At the RPA@r2SCAN level, BaSiGe (space group Amm2) (remark: doubtful: it includes the strain energy of another functional's geometry) shows an energy of mixing from BaSi2 and BaGe2 in the P6/mmm structure of 17.95 meV/atom.